Calculated properties

Task: estimate the DFT-PBEsol result for orthorhombic NiPtSi₂ in Pmc2₁, orthorhombic (P = 15 GPa) (remark: without LO-TO splitting).
Answer: top zone-centre optical mode 446 cm^-1